Simulation summary

At the RPBE//rev-vdW-DF2 level, O atom transfer from adsorbed MoOI<sub>2</sub> to the Si-terminated Mo<sub>5</sub>Si<sub>3</sub>(110) surface, leaving MoI<sub>2</sub>* (remark: this method puts whole depositions too far uphill) shows an energy of reaction with all species adsorbed separately of -0.75 eV. According to PBE0-D3(BJ)//ωB97X-D3(BJ), the gas-phase ion-pair formation e⁻ + AlMe2(NC4H8) → AlMe2⁻ + NC4H8⁺ (rearranged) + e⁻ (ligand: pyrrolidino) (remark: not checked against measurements) has a 0 K thermochemical threshold energy of 8.32 eV. At the r2SCAN+rVV10 level, 1L In<sub>2</sub>S<sub>2</sub>Se (α-In<sub>2</sub>Se<sub>3</sub> prototype, bottom→top S-In-S-In-Se) (coherent P reversal, clamped lattice, initial state: fourfold metal bottom, sixfold top, s = path length in all-atom coordinates, polar form = fourfold metal below) (remark: not checked against measurements) shows a relative energy at s = 2.72 Å of 22.0 meV per 5-atom cell, a relative energy at s = 3.11 Å of 30.6 meV per 5-atom cell, a relative energy at s = 3.5 Å of 37.0 meV per 5-atom cell, a relative energy at s = 3.76 Å of 34.0 meV per 5-atom cell, a relative energy at s = 4.14 Å of 20.8 meV per 5-atom cell and a relative energy at s = 4.51 Å of 6.1 meV per 5-atom cell. At the r2SCAN level, Zn-substituted Si<sub>3</sub>Ge (P-4m2, 6.25% of Ge atoms replaced, dopant density 7.5×10²⁰ cm⁻³) (ordered alloy supercell, periodic charge-neutral doping, pristine r2SCAN lattice constants, SOC not included) (remark: not checked against measurements) shows a change in energy with doping of the lowest level arising from valence band edge splitting of -0.710 eV, a spectral weight carried by the lowest component of the split valence band maximum of 13 %, a doping-induced shift of the second-lowest sublevel of the split valence band edge of 0.253 eV and a spectral weight of the second-lowest sublevel of the split valence band edge of 85 %. At the r2SCAN level, the As_Ga substitutional defect near the HfO<sub>2</sub>/GaAs(110) interface (d = 1.1 Å from interface 2 on the GaAs side, lower GaAs (110) face contacting HfO<sub>2</sub>, 3×As + 1×O coordination) (remark: one site in one model; one charge is only metastable; the same calculation in HSE06 missed its lab check) shows an ε(+2/+1) − E<sub>VBM</sub>, GaAs of -0.12 eV, an ε(+2/0) − E<sub>VBM</sub>, GaAs of -0.23 eV and an ε(+1/0) − E<sub>VBM</sub>, GaAs of -0.34 eV. At the r2SCAN molecular dynamics level, the recoil ejection of Mo from the surface of surface obtained by adding 4.8 N atoms per nm² to bare Mo(110) (kick along the outward normal to Mo, 10 Mo-Mo and 2 Mo-N bonds to the surface, 0.94 Å below the highest atom, 0.84 nm² cell at 0 K, one trajectory at 10.45 eV recoil) shows a net potential-energy increase ΔE<sub>p</sub> after 109.38 fs of 7.35 eV, a net potential-energy increase ΔE<sub>p</sub> after 140.26 fs of 8.45 eV, a net potential-energy increase ΔE<sub>p</sub> after 182.36 fs of 8.66 eV and a net potential-energy increase ΔE<sub>p</sub> after 241.31 fs of 8.43 eV. According to rev-vdW-DF2, the MoF<sub>6</sub>* + H* → MoF<sub>5</sub>* + HF* reaction on the tetragonal polymorph of MoSi<sub>2</sub>, (110) surface, Mo/Si-terminated (remark: this method puts whole depositions too far uphill) has an energy of reaction with all species adsorbed separately of -0.88 eV. According to PBE0-D3(BJ)/SMD//B3LYP-D4, the solution-phase oxidation by HO<sub>2</sub>⁻ of the Si–Si linkage in SiF<sub>3</sub>–SiH(SiH<sub>3</sub>)<sub>2</sub> (a cluster mimicking silicon, with water as solvent) (extra explicit H2O: 3, etchant: 1 mol/L, path: alternative to lowest found, mechanism: multistep oxidation) (remark: this method missed its lab check; rough, as a constrained structure stands in for a saddle) has a Δ‡G at 25 °C (greatest increase from the reactants or any preceding local minimum) of 37.2 kJ mol⁻¹. At the PBE0-D3(BJ)/SMD//B3LYP-D4 level, the aqueous cleavage of the Ge-Ge bond of Ge(GeH3)2(OH)-GeH3 (a cluster model of germanium) by F⁻ with NH4⁺ (3 further explicit waters, etchant at 1 mol/L, its parts already together, direct path with no adduct) (remark: this method missed its lab check; no saddle was found, so a constrained structure stands in for it) shows a Gibbs energy at 25 °C of transition state 1 (Ge–F formation with Ge–Ge scission) with respect to the infinitely separated reactants of 122.5 kJ mol⁻¹. At the HSE06 level, Mn on Ga's site next to interstitial Li in wurtzite GaN in P63mc (charge 0, spin 5/2, about Cs symmetry, nucleus: Mn with 4 N at 1.99 to 2.15 Å and 1 Li at 2.31 Å, part of the defect and with the most spin) shows a net unpaired spin inside the atomic Voronoi polyhedron of 4.529 electrons, a net s-electron spin within the atom's projector augmented-wave sphere of 0.033 electrons, an integrated p spin density inside the atomic PAW sphere of 0.072 electrons and a N<sub>d</sub>↑ − N<sub>d</sub>↓ in the atom's PAW sphere of 4.282 electrons. According to HSE06 ΔSCF on r2SCAN geometries, Al on Zn's site in zinc-blende ZnS in F-43m (charge +1, atom: S with 1 Al at 2.27 Å and 3 Zn at 2.40 Å, 2.3 Å from the defect) (remark: such values missed their lab check, which had only other elements) has a binding-energy shift of the S 2p photoemission peak from its position in the defect-free material of 0.80 eV. According to rev-vdW-DF2//r2SCAN+rVV10, initially bare diamond(100), with symmetric dimers (2×1), after adsorbing 15.8 HF per nm² (lateral cell area of 1.01 nm²) (remark: r2SCAN+rVV10 missed its lab check on level shifts; r2SCAN+rVV10's magnetism here may be an artefact) has an E<sub>vac</sub>(modified) − E<sub>vac</sub>(unmodified), each relative to the potential deep in the slab of 0.03 eV. At the PBEsol level, the band of the Si-H stretch of SiH bonded to three Si (2 modes per cell) beside the reacting site before the step SiH2Cl2(g) → SiH2Cl* + Cl* (at two bonded surface atoms (bare Si and bare Ge)) on (110)-oriented silicon with hydrogen surface termination outside the reaction site (lateral cell size 1.3 nm²) shows an intensity-weighted band centre (harmonic) of 2081 cm-1. According to RPBE on r2SCAN geometries, Sc migration by the vacancy mechanism in NbN in P-6m2 (on Nb's site, paired with a vacancy of Nb, rich limits set by the pure elements or spontaneous vacancies, ignoring other compounds) (remark: the same calculation in r2SCAN missed its lab check; diffusion in real samples may be far faster) has an activation energy of diffusion with equilibrium vacancies, Nb-rich of 5.50 eV and an activation energy of diffusion with equilibrium vacancies, N-rich of 3.59 eV. At the RPBE//rev-vdW-DF2 level, SiCl<sub>4</sub>(ads) on Mo<sub>3</sub>Si(110) with Si termination and a precoverage of 5.9 Si/nm² (simulation cell of 1.35 nm² in the surface plane) (remark: the same calculation in rev-vdW-DF2 missed its lab check on clean surfaces) shows an adsorption energy E<sub>ads</sub> (negative = bound) of 0.22 eV and a coverage-induced change in adsorption energy from the clean surface (positive if weaker) of -0.08 eV. According to r2SCAN+rVV10, an α-In<sub>2</sub>Se<sub>3</sub>-type monolayer of Ga<sub>2</sub>SeTe<sub>2</sub> (Se-Ga-Te-Ga-Te from the bottom) (a polar form but with AbBaC stacking, lattice not re-relaxed but taken from the polar form, the one with its fourfold metal below) (remark: not checked against measurements; rough, as the gap is nearly or fully closed; the gap closes away from the polar form, so it's sensitive to the k-mesh; the polar form is unstable) has a relative energy with respect to the polar structure of 1.55 meV per 5-atom cell. At the r2SCAN+rVV10//rev-vdW-DF2 level, SiI* decomposition to I* + Si* on Si-terminated HfSi(210) (axis convention b < c < a) (remark: the same calculation in rev-vdW-DF2 missed its lab check) shows an activation energy from the adsorbed reactant of 0.08 eV. At the HSE06 level, Hf on Al's site next to a vacancy of Al in theta-Al2O3 in C2/m (charge -1, spin 1/2, on the Al site with 4 O at a mean 1.77 Å and the Al site with 6 O at a mean 1.93 Å, about Cs symmetry, nucleus: Al with 6 O at 1.84 to 2.05 Å, 1.89 Å from the atom with the most spin, mean of 2 alike) (remark: the isotropic part lacks core polarization) shows a ²⁷Al isotropic hyperfine coupling constant of -24.4 MHz and a ²⁷Al dipolar hyperfine coupling b (A<sub>∥</sub> = a<sub>iso</sub> + 2b) of 1.20 MHz. According to DD-r2SCAN, a fluorine–carbon defect pair (F<sub>C</sub>–C<sub>Si</sub>) in 4H-SiC in P6<sub>3</sub>mc (hexagonal Si site plus cubic (k) C site, M(q = +2) = 1 μ_B, M(q = +1) = 0 μ_B) (remark: may be a broken-symmetry spin state; one vibration describes it poorly; such barriers missed their lab check, and real ones can be far lower) has a Marcus hole-capture barrier, q = +1 of 0.74 eV. According to PBEsol on HSE06 geometries, a lead-for-zirconium substitution (Pb<sub>Zr</sub>) in m-ZrO<sub>2</sub> (charge -1, spin 1/2, about C1 symmetry, nucleus: O with 2 Zr at 1.99 to 2.10 Å and 1 Pb at 2.17 Å, 2.17 Å from the atom with the most spin) (remark: this charge is never the stable one) has a ¹⁷O isotropic hyperfine coupling constant of -48.5 MHz, an A<sub>dip</sub>(¹⁷O) (A∥ = A<sub>iso</sub> + 2A_dip) of -15.3 MHz, an oxygen-17 quadrupole coupling constant (QCC) of -1.95 MHz and a net unpaired spin inside the atomic Voronoi polyhedron of 0.098 electrons. According to RPBE//r2SCAN+rVV10, the etch step *InF + F2(g) → *InF-F + F (on 1 As), where F is shared with In (F2 splitting its F-F bond; once the site has reacted with 1 F2) on bare (110) facet of InAs (lateral cell area of 1.57 nm²) (remark: not checked against measurements; a barrierless path may exist; a higher saddle may lie on the way; a lower path may exist; the saddle covers only a later part of the step) has an activation energy referenced to the starting configuration of the path of 0.26 eV and a ΔE<sub>TS</sub> (relative to the separated reactants) of -4.90 eV. At the HSE06 on r2SCAN+rVV10 geometries level, α-PbO2-type TiO2 with 2 La for Ti and 1 W for Ti in 16 formula units (lowest arrangement found, stress-free, space group P1) (remark: not checked against measurements; the α-PbO2-type cell is partly reconstructed; the α-PbO2-type cell's phonons weren't tested) shows a calculated bandgap of 4.01 eV. At the r2SCAN on HSE06 geometries level, a substitutional yttrium atom (Y<sub>Ge</sub>) in α-Ge (at the measured lattice, charge 0, spin 1/2, about C3v symmetry, nucleus: Ge with 3 Ge at 2.51 to 2.52 Å and 1 Y at 3.58 Å, with the most spin) (remark: this charge is never the stable one; probably depends on the cell's size; sensitive to the k-mesh; the isotropic part lacks core polarization) shows a ⁷³Ge isotropic HF parameter a of -193 MHz and a ⁷³Ge axial hyperfine parameter b (defined by A∥ = a + 2b) of -6.30 MHz. At the DD-PBE0 on HSE06 geometries level, a titanium–aluminum defect pair (Ti<sub>Hf</sub>–Al<sub>Hf</sub>) in HfO<sub>2</sub> in Pca2<sub>1</sub> (q = 0, S = 1/2, approximately C1 symmetry) (remark: a lower, rearranged state exists; the electron may be partly the host's own) shows a total spin population on the Al atoms of -0.01 electrons, a total spin population on the Hf atoms of -0.01 electrons, a total spin population on the O atoms of 1.02 electrons and a total spin population on the Ti atoms of -0.01 electrons. At the RPBE//r2SCAN+rVV10 level, the reaction CH3* + H* → CH4(g) (recombinative desorption) at two neighbouring top atoms (In-CH3 and In-H) on (0001) surface of InN, hydrogen-terminated away from the reaction site (θ_H = 0.75 ML, cell area 1.30 nm²) (remark: r2SCAN+rVV10 missed its lab check on barriers; its electronic state is in doubt) shows an E<sub>b</sub>,rev referenced to the adsorbed products of 1.72 eV. At the PBE0-D3(BJ)//ωB97X-D3(BJ) level, the gas-phase protolysis Rh(EtCp)(chd) + HCl → Rh(chd)Cl + EtCpH (EtCpH: 1-ethylcyclopentadiene, chd: 1,3-cyclohexadiene) (remark: the same calculation in ωB97M-V missed its lab check on transition metals' reaction enthalpies) shows a ΔH<sub>r</sub>(T = 298 K) of 86.5 kJ mol⁻¹. According to r2SCAN, an O atom (bonded to 1 In and 2 Ga; 2.88 Å from the defect) at an O vacancy holding one H (charge -1; as H on metal; the missing O was bonded to 1 In and 3 Ga; nearest metals Ga at 1.8 Å, Ga at 2.0 Å, In at 2.5 Å, Ga at 2.5 Å and Ga at 3.1 Å) in In-Ga-Zn oxide (amorphous, 1:4:1 metal atomic ratio) (remark: such values missed their lab check; a learned potential made the glass; metals trap two of the electrons, and in HSE06 such forms are almost never as stable as charge +1) has a ¹⁷O QCC (C_Q) of 6.21 MHz and an EFG tensor asymmetry of 0.57. At the r2SCAN+rVV10//rev-vdW-DF2 level, the reaction CHCC* → CHC* + C* on Hf/N-terminated HfN(100) (remark: the same calculation in rev-vdW-DF2 missed its lab check; the barrier may be too low, as DFT didn't follow the whole path; a much lower path may exist) shows an activation energy from the adsorbed reactant of 2.06 eV. According to r2SCAN molecular dynamics, one impact of a neutral 25 eV He atom on pristine W(100) (normally incident, aimed 1.81 Å from one top-layer W atom and 1.89 Å from another, substrate temperature 0 K, depths relative to the highest substrate atom, negative above it) (remark: the total energy wasn't well conserved; one trajectory, not a mean) has a projectile kinetic energy E<sub>k</sub> at time 169.1 fs of 7.15 eV. According to rev-vdW-DF2, an ordered monolayer of the alkyne C14H26 (R-C≡CH → RCC* + ½ H2, R = dodecyl) on bare Au(111) (4.58 molecules per nm², 1 per cell) (remark: this kind of calculation missed its lab check; without the herringbone reconstruction) has a film thickness from the topmost atom of the uncoated substrate to the topmost atom of the monolayer, ignoring hydrogen of 14.2 Å. According to r2SCAN, an O atom (bonded to 1 Ga and 2 Zn; 2.83 Å from the defect) at an O vacancy (charge 0; the missing O was bonded to 2 Ga and 1 Zn; nearest metals Zn at 1.5 Å, Ga at 1.9 Å, Ga at 2.4 Å, Ga at 2.9 Å and Zn at 3.2 Å) in amorphous Ga-Zn oxide (Ga:Zn = 1:2) (remark: not checked against measurements; a learned potential made the glass; includes a lasting rearrangement of the glass; with the core hole its sign may differ) has an initial-state O 1s core-level binding energy shift relative to the O average in the defect-free film of -0.34 eV and a defect-induced initial-state shift in the O 1s binding energy of the same atom of -0.16 eV. At the r2SCAN level, an ordered substitutional alloy with Cd occupying 1/16 of the Ru sites in Ru in P6<sub>3</sub>/mmc (neutral Ru<sub>15</sub>Cd supercell, space group P-6m2, uniaxial tension along [0001], all other stress components relaxed) (remark: run without spin, though a magnetic state lies lower at the highest stress) shows a separation of the neighboring ruthenium atoms pulled apart most under tensile loading to 0% strain of 2.659 Å, a separation of the neighboring ruthenium atoms pulled apart most under tensile loading to 1% strain of 2.676 Å, a separation of the neighboring ruthenium atoms pulled apart most under tensile loading to 2.5% strain of 2.703 Å, a separation of the neighboring ruthenium atoms pulled apart most under tensile loading to 5% strain of 2.754 Å, a separation of the neighboring ruthenium atoms pulled apart most under tensile loading to 7.5% strain of 2.838 Å and a separation of the neighboring ruthenium atoms pulled apart most under tensile loading to 10% strain of 2.951 Å.